First-principles data

## (110)-oriented cubic Co2 Sn1 V1 surface (space group Fm3̄m), 4.2 Å thick
PBEsol results
surface energy γ: 1.54 J m⁻²